First-principles data

When D in Pd with 1000 ppm vacancies at 100 °C is calculated with VASP (PBEsol), the migration barrier is 0.292 eV, the Eb of the trap is 0.184 eV, the log10 of the apparent solubility constant in mol/(m³ Pa^(1/2)) is 4.01 and the base-10 logarithm of the permeability coefficient in mol/(m s Pa^½) is -7.109.